[SOGGA11] CdIn₂SnAs₃P [Cm], Cm-ordered, unlike-pair fraction 50% (remark: doubtful: it includes the strain energy of another functional's geometry): heat of formation = -0.11 eV atom⁻¹